At the DFT-PBEsol level, TiMoAl4 (C2/m) shows a N(E) within ~0.4 eV of EF of 0.482 states/eV per atom, a G_VRH of 83.79 GPa and a VRH Young's modulus of 207.7 GPa. According to DFT-PBE, Ti_Zr in ZrMo2 Laves phase (site fraction 1/8) has a N(E) within ~0.4 eV of EF of 0.664 states/eV per atom. At the DFT-PBEsol level, WP (tungsten phosphide) (P-6m2) shows a N(E) within ~0.4 eV of EF of 0.373 states/eV per atom. According to DFT-PBEsol, a neutral O interstitial in ThGeSe (I4/mmm) (30-atom cell) has a N(E) within ~0.4 eV of EF of 0.204 states/eV per atom.